Computed values

We ran r2SCAN on Cl substituting for Si at the coincidence interface of B20 CoSi(001) with Ta-terminated WC-type TaN(0001) (one solute atom per 1.54 nm², matched at 8:21 surface cells, rotated by 0°, TaN strained by -0.5% and -1.5%) (remark: this method missed its lab check; an idealized interface, with no sites tried inside the TaN; r2SCAN probably overstates its magnetism; the host has moments that may be an artifact; the interface was relaxed in a higher electronic state; the conductor would break within itself first) and found that its change in Griffith work of interfacial separation due to the solute, per unit area, solute on the TaN free surface after cleavage is -0.42 J m-2.